Computed values

MgCdHgSe3 (space group P3m1), -0.8% biaxial strain in the (11-20) plane / MACE-MPA-0 (machine-learned potential) / V/N 29.2 Å³ per atom